- Fe4Pd in I4/mmm: PET-OMat-S (machine-learned potential) formation energy from the elements 0.0 eV atom⁻¹
- V4CN3 in Pmmm: PBEsol formation energy from the elements -1.0 eV atom⁻¹
- InSc₆YN₈ in C2/m, no. 12, at 12 GPa: LDA (remark: doubtful: the gap is so narrow that the bands may be inverted) hole effective mass (harmonic mean over directions) 0.374 m_e
- tetragonal RuNb, at 6 GPa: PBEsol mean density of states in a window of roughly ±0.2 eV centred on EF 1.128 states/eV per atom, average Fermi velocity 4.789 10⁵ m/s